Simulation summary

Formula  Symmetry  Method  Average volume per atom [Å3/atom]
TaP  P-62m  PET-OMat-S (machine-learned potential)  18.0